Calculated properties

Compound	Space group	Theory	Remark	Largest atomic moment [μB]	Magnetisation [T]	Size of the spin polarisation at Fermi level [%]	Lead of parallel spins over the best other order [meV per magnetic atom]
Sr3Cr10O16	Pmm2	r2SCAN+U	the magnetic order is undecided	3.00	0.00	1	-83